Computed values

- Au3Co4YO12 (space group Im-3, #204): r2SCAN+U average electron effective mass 1.80 m₀
- AmCuCl6 (space group C2/m, #12): r2SCAN+rVV10 average electron effective mass 2.00 m₀
- GdNdS3 (space group Cmcm, #63): r2SCAN average electron effective mass 0.53 m₀
- Rb3GdV2O8 (space group P-3m1): r2SCAN average electron effective mass 1.50 m₀
- GdSiO (space group R-3m): r2SCAN average electron effective mass 0.60 m₀
- SnZnRb2Br6 (space group R-3, #148): r2SCAN+rVV10 average electron effective mass 0.31 m₀
- HgAsF7 (space group P21/c, #14): r2SCAN+rVV10 average electron effective mass 0.61 m₀
- Sn2SiSe4 (space group Cm): r2SCAN+rVV10 average electron effective mass 0.41 m₀
- PdTeO3 (space group C2/m): r2SCAN+rVV10 average electron effective mass 1.10 m₀
- SrS3O10 (space group P21/c, #14): r2SCAN average electron effective mass 0.96 m₀
- GaOF (space group P21/c): r2SCAN average electron effective mass 0.36 m₀
- K3Mg2SbO6 (space group C2/m): r2SCAN average electron effective mass 0.44 m₀
- PdCdCsBr6 (space group C2, #5): r2SCAN+rVV10 average electron effective mass 4.70 m₀
- CaSe2 (space group I4/mcm): r2SCAN average electron effective mass 0.47 m₀
- KCa2(HPO4)(H2PO4)3·2H2O (space group P1, #1): r2SCAN average electron effective mass 0.55 m₀
- CuBeF5 (space group C2/c): r2SCAN average electron effective mass 7.60 m₀
- TcPbO4Br (space group C2/m, #12): r2SCAN+rVV10 average electron effective mass 3.00 m₀
- MnLi2S2 (space group Ibam, #72): r2SCAN average electron effective mass 2.20 m₀
- WLa2C3 (space group Cmce, #64): r2SCAN average electron effective mass 0.40 m₀
- NbOICl2 (space group C2, #5): r2SCAN+rVV10 average electron effective mass 6.10 m₀
- hexagonal tripotassium bismuthide (space group P63cm, #185): r2SCAN+rVV10 average electron effective mass 0.12 m₀
- MgV2O10P2 (space group P1, #1): r2SCAN+U average electron effective mass 5.40 m₀
- Ag5LaTe4 (space group Immm, #71): r2SCAN+rVV10 average electron effective mass 0.06 m₀
- scheelite-type Mo2LaNaO8 (space group I-4, #82): r2SCAN average electron effective mass 3.00 m₀